Crystal & Space group & Method & ħω_p (intraband, unscreened) [eV] & Minimum unscreened plasma energy over polarizations [eV] & Plasmonic quality factor −ε$_1$/ε$_2$ at 633 nm & Opaque-surface solar absorptance α$_{sol}$ [%] & Luminous transmittance T$_{lum}$ for a 10 nm thin film [%] & Hyperbolic spectral bandwidth Δ(ħω) [eV] \\
\hline
Ag$_5$AuGa$_2$ & Immm, No. 71 & r²SCAN & 7.40 & 6.91 & 1.1 & 23 & 26 & 0.00 \\